rhombohedral Be2Zn3SSe4 [R3m] by r2SCAN meta-GGA => minimum optical phonon frequency ω_min at the Γ point (imaginary modes negative) 44.11 cm^-1, average electronic part of the relative permittivity 5.850, isotropically averaged refractive index n(λ → ∞) 2.419, optical birefringence (extraordinary minus ordinary) 0.015